Computed values

## monoclinic gallium sesquioxide (Ga₂O₃) (space group C2/m, monoclinic), β-gallia-type structure, axes b < c < a, β = 104°, in compression along [010], other stresses relaxed
r2SCAN results
remark: past the first instability in r2SCAN
length of the most stretched Ga–O bond at 24% compressive strain: 2.309 Å
length of the most stretched Ga–O bond at 26% compressive strain: 2.331 Å
length of the most stretched Ga–O bond at 28% compressive strain: 2.367 Å
length of the most stretched Ga–O bond at 30% compressive strain: 2.389 Å